Computed values

SCAN run on In2SnSe in I-42d, (1 1 0) face, film 9.0 angstroms in thickness finished: calculated electronic band gap = 0.72 eV
AM05 run on Nb2VSi2 in P4/mbm, v_{Si}^×, 30-atom simulation cell finished: near-Fermi-level density of states (DOS, window half-width ≈ 0.4 eV) = 0.676 states/eV per atom
HSE06 run on Mg4Pd5Au4 in P-1 finished: near-Fermi-level density of states (DOS, window half-width ≈ 0.4 eV) = 0.279 states/eV per atom
r2SCAN run on Ag3In in P63/mmc finished: near-Fermi-level density of states (DOS, window half-width ≈ 0.2 eV) = 0.295 states/eV per atom
LDA run on Ga2STe2 in Imm2, (100) surface, 8.2 Å film finished: calculated smallest direct gap = 1.436 eV
WC run on SnGe2Si9 in Cm, Ga_{Sn}, 1-in-4 replacement (remark: doubtful: it includes the strain energy of another functional's geometry) finished: substitutional energy = -0.02 eV
PBEsol run on Y4HfN5 in I4/m finished: E_f = -1.88 eV per atom
r²SCAN-L run on ZrFe6P4 in P-6m2, V_{Fe}^× (12-fold site), 33-atom supercell, elemental reference states (remark: doubtful: it includes the strain energy of another functional's geometry) finished: formation energy = 0.84 eV